DFT results

- InCl₃ adsorbed on hydroxylated monoclinic ZrO₂(1̄11) with 4.5 × 10¹⁴ bridging OH per cm², intact molecule, surface coverage 0.75 nm^-2: ωB97M-V//r2SCAN+rVV10 (remark: not checked against measurements; counts from the monomer, though the vapour can be largely dimers; a bond of the surface opens) adsorption energy (negative if bound) -3.15 eV
- Mo(NMe2)4 adsorbed on bare Cu2O(111), intact molecule, surface coverage 0.81 nm^-2: r2SCAN+rVV10 (remark: not checked against measurements; partly dissociated, with a bond stretched by over 18%) adsorption energy (negative if bound) -3.38 eV
- NiCp2 adsorbed on Ni/Si-terminated NiSi(111): RPBE//rev-vdW-DF2 (remark: the same calculation in rev-vdW-DF2 missed its lab check) adsorption energy (negative if bound) -0.67 eV, formation energy (against Ni(s), CH4(g) and H2(g)) 13.28 eV
- H₂S on β-Si₃N₄(0001) (6.0 F/nm², 6.0 NH/nm²), intact molecule, surface coverage 0.67 nm^-2: RPA@PBEsol//r2SCAN+rVV10 (remark: not checked against measurements) adsorption energy (negative if bound) -0.21 eV
- 4-methylamino-3-penten-2-one adsorbed on α-cristobalite SiO2(101) with 4.9 single silanols per nm², intact molecule, surface coverage 0.61 nm^-2: HSE06-D3//r2SCAN+rVV10 (remark: the same calculation in r2SCAN+rVV10 missed its lab check) adsorption energy (negative if bound) -1.26 eV
- H₂S on the chlorinated (1̄11) surface of monoclinic HfO₂, carrying 2.3 terminal and 6.9 bridging Cl per nm², intact molecule, surface coverage 0.76 nm^-2: HSE06-D3//r2SCAN+rVV10 (remark: not checked against measurements) adsorption energy (negative if bound) -0.32 eV
- SiH₃OC(CH₃)(CHC(CH₃)(O)) adsorbed on the Ir(111) surface: r2SCAN+rVV10//rev-vdW-DF2 (remark: the same calculation in rev-vdW-DF2 missed its lab check; a lower, chelated state may have been missed) adsorption energy (negative if bound) -2.02 eV, formation energy (against CH4(g), H2O(g), SiH4(g) and H2(g)) 3.81 eV
- Ru(acac)3/Ru(101̄1), acac: acetylacetonate: RPBE//rev-vdW-DF2 (remark: the same calculation in rev-vdW-DF2 missed its lab check; close to its periodic image, so may depend on the cell's size) adsorption energy (negative if bound) -0.76 eV, formation energy (against Ru(s), CH4(g), H2O(g) and H2(g)) 19.21 eV